First-principles data

Calculations on Zr$_3$Ge$_3$N$_8$ (R-3m) with r²SCAN yield a lowest optical phonon at the zone centre (negative if imaginary) of 102.1 cm⁻¹, a mean lattice thermal conductivity at 300 K of 5.962 W/(m K), a lattice thermal conductivity across the c axis at 300 K of 5.087 W/(m K), a lattice thermal conductivity along the c axis at 300 K of 7.710 W/(m K) and a mean lattice thermal conductivity at 300 K with a single isotope of each element of 6.002 W/(m K).
Calculations on TiRhNiCu (Pmmm) with HSE yield a lowest optical phonon at the zone centre (negative if imaginary) of 159.3 cm⁻¹.
Calculations on FeScF$_6$ (R-3) (in the FeAuF$_6$ lattice) with r²SCAN yield a lowest optical phonon at the zone centre (negative if imaginary) of 108.0 cm⁻¹.
Calculations on Ge4C (C2/m) with GFN1-xTB (tight binding) yield a lowest optical phonon at the zone centre (negative if imaginary) of 52.23 cm⁻¹.
Calculations on TaPt2 (Immm) with HSEsol yield a lowest optical phonon at the zone centre (negative if imaginary) of 114.1 cm⁻¹.
Calculations on Ga$_2$AsSb (P3m1) with GGA-PBEsol yield a lowest optical phonon at the zone centre (negative if imaginary) of 36.34 cm⁻¹.
Calculations on Sn$_3$TeSe$_5$ (R3) (under biaxial strain of -1.5% in the (0001) plane) with r2SCAN+rVV10 yield a lowest optical phonon at the zone centre (negative if imaginary) of 58.34 cm⁻¹.
With MACE-MPA-0 (machine-learned potential), we obtain for ScAg5Si (P4/mmm) a lowest optical phonon at the zone centre (negative if imaginary) of 69.09 cm⁻¹.
Calculations on NbCoPb (F-43m) with HSE yield a lowest optical phonon at the zone centre (negative if imaginary) of 185.0 cm⁻¹.
Calculations on CdAs$_2$ (I4$_1$22) with HSE yield a lowest optical phonon at the zone centre (negative if imaginary) of 53.00 cm⁻¹.
Calculations on CrPt$_5$ (P-62m) with HSE (remark: not the ground state) yield a lowest optical phonon at the zone centre (negative if imaginary) of 41.43 cm⁻¹.
With SevenNet-l3i5+D3(BJ) (machine-learned potential), we obtain for LaSbS$_2$F$_2$ (Pmn2$_1$) a lowest optical phonon at the zone centre (negative if imaginary) of -88.81 cm⁻¹.